the aqueous cleavage of the Ga-As bond of Ga(OH)2(H2O)-AsH2 (a cluster model of GaAs) by OH⁻, 6 further explicit waters, etchant at 1 mol/L, hydrolysis; B3LYP-D4/C-PCM (remark: this method missed its lab check; rough, as its top isn't a saddle; the metal has fewer neighbors than in many solids, so may react far more easily than its film; the metal may hold too few waters; ωB97M-V's barriers on metals are below measured ones); Gibbs free energy increase at 25 °C between the two points that define the ωB97M-V barrier: 88.1 kJ/mol
aqueous Si-N scission with HF as the etching species (Si(CH$_3$)$_3$-NHSiH$_3$ cluster for SiCN), plus 3 explicit H2O, etchant conc. 1 M, proceeding associatively; B3LYP-D4/C-PCM (remark: this method missed its lab check; ωB97M-V's Si-N barriers are far below those from measured etch rates); Gibbs free energy increase at 25 °C between the two points that define the ωB97M-V barrier: 47.6 kJ/mol
OH⁻-induced Si–C bond scission in Si(CH$_3$)$_2$(OH)–CH$_3$ (low-k OSG cluster model) in aqueous solution, extra explicit H2O: 3, etchant: 1 mol/L, pathway: direct, no adduct; B3LYP-D4/C-PCM (remark: this method missed its lab check; B3LYP-D4 and ωB97M-V disagree, so the saddle may be misplaced); Gibbs free energy increase at 25 °C between the two points that define the ωB97M-V barrier: 181.6 kJ/mol
aqueous cleavage of the Ga-O bond of Ga(OH)2(H2O)-OIn(OH)2(H2O) (a cluster model of an oxide of In, Ga, Zn or Sn, such as IGZO or ITO) by HF with H3O⁺, extra explicit H2O: 3, etchant: 1 mol/L, preassociated, pathway: metal binds incoming ligand first; B3LYP-D4/C-PCM (remark: this method missed its lab check; the metal has fewer neighbors than in many solids, so may react far more easily than its film; the metal may hold too few waters; ωB97M-V's barriers on metals are below measured ones; forms with a further bridge, which can be much lower, were left out); Gibbs free energy increase at 25 °C between the two points that define the ωB97M-V barrier: 51.3 kJ/mol
aqueous cleavage of the Si-Si bond of Si(AsH2)(SiH3)(OH)-SiH3 (a cluster model of silicon with arsenic) by OH⁻, plus 3 explicit H2O, etchant conc. 1 M, proceeding associatively; B3LYP-D4/C-PCM (remark: this method missed its lab check); Gibbs free energy increase at 25 °C between the two points that define the ωB97M-V barrier: 70.0 kJ/mol
Al-O bond-breaking reaction in wet etching of Al silicate (cluster model [Al(OH)$_3$-OSi(OH)$_3$]⁻) by aqueous HCl, extra explicit H2O: 3, etchant: 1 mol/L, preassociated, pathway: metal binds incoming ligand first; B3LYP-D4/C-PCM (remark: this method missed its lab check; the metal has fewer neighbors than in many solids, so may react far more easily than its film; the metal may hold too few waters; ωB97M-V's barriers on metals are below measured ones; forms with a further bridge, which can be much lower, were left out); Gibbs free energy increase at 25 °C between the two points that define the ωB97M-V barrier: 58.0 kJ/mol
reaction of H$_3$O⁺(aq) with the GaAs model cluster GaCl$_2$(H$_2$O)-AsH$_2$ that hydrolyzes the Ga–As bond, reactants plus 3 explicit H2O, etchant conc. 1 M, hydrolysis route; B3LYP-D4/C-PCM (remark: this method missed its lab check; the metal has fewer neighbors than in many solids, so may react far more easily than its film; the metal may hold too few waters; ωB97M-V's barriers on metals are below measured ones); Gibbs free energy increase at 25 °C between the two points that define the ωB97M-V barrier: 50.8 kJ/mol
aqueous-phase Ge–O bond cleavage by H2O in the Ge(OH)$_3$-OSiH$_3$ model cluster for the oxide of SiGe, pure water, 3 explicit water molecules added, via the associative pathway; B3LYP-D4/C-PCM (remark: this method missed its lab check); Gibbs free energy increase at 25 °C between the two points that define the ωB97M-V barrier: 48.0 kJ/mol
the aqueous cleavage of the Si-O bond of SiF3-OSiH3 (a cluster model of SiO2) by HO2⁻ (keeping its O-O bond), 3 further explicit waters, etchant at 1 mol/L, associative path; B3LYP-D4/C-PCM (remark: this method missed its lab check); Gibbs free energy increase at 25 °C between the two points that define the ωB97M-V barrier: 58.9 kJ/mol
the aqueous cleavage of the Si-O bond of Si(OH)F2-OSiH3 (a cluster model of SiO2) by NH2OH (by its O), 3 further explicit waters, etchant at 1 mol/L, associative path; B3LYP-D4/C-PCM (remark: this method missed its lab check); Gibbs free energy increase at 25 °C between the two points that define the ωB97M-V barrier: 69.5 kJ/mol
Si–O bond cleavage in SiH$_2$(OH)–OSiH$_3$ (hydrogen silsesquioxane cluster model) by HF with H$_3$O⁺ in aqueous solution, associative reaction path, 1 M etchant as a preformed complex, 3 added explicit waters; B3LYP-D4/C-PCM (remark: this method missed its lab check); Gibbs free energy increase at 25 °C between the two points that define the ωB97M-V barrier: 60.8 kJ/mol
the aqueous oxidation of the Si-H bond of Si(OSiH3)3-H (a cluster model of silicon's native oxide) by H2O2, 3 further explicit waters, etchant at 1 mol/L, multistep oxidation; B3LYP-D4/C-PCM (remark: this method missed its lab check); Gibbs free energy increase at 25 °C between the two points that define the ωB97M-V barrier: 109.9 kJ/mol